Calculated properties

Calculations on the band of the bend of OH bonded to Si (mixed with the motion of the slab's own bonds; the lower in wavenumber of 2 such; one mode per cell) at the reacting site before the step O-H* + SiPh(OMe)3 → O-SiPh(OMe)2* + MeOH on SiO2 (amorphous, surface OH: 4.1 nm⁻²) (cell area 1.5 nm²) with r2SCAN+rVV10 (remark: one small patch, and a learned potential made the glass; less sure, as it couples to atoms that were held) yield a share of the named motion in the band of 70 %.